Computed values

Calculations on Ca2ZnAsSb (Cmc21) with DFT-PBEsol (remark: without LO-TO splitting) yield a highest optical phonon frequency at Γ of 235 cm-1.
With DFT-PBEsol, we obtain for Cu2ZrTe3 (C2/m) (at 4 GPa) (remark: without LO-TO splitting) a highest optical phonon frequency at Γ of 251 cm-1.
With DFT-PBEsol, we obtain for ZrZnO₃ (R3̄) (remark: without LO-TO splitting) a highest optical phonon frequency at Γ of 644 cm-1.
Calculations on LiScC (F-43m) with PET-OMAD-S+D3(BJ) (machine-learned potential) (remark: without LO-TO splitting) yield a highest optical phonon frequency at Γ of 504 cm-1.